DFT results

r2SCAN+rVV10 gives an interstitial zinc atom in orthorhombic Sb2Se3 a distance from the Zn atom to its nearest neighbour, Se (charge +2) of 2.42 Å and a distance from the Zn atom to its nearest neighbour, Se (charge 0) of 2.45 Å.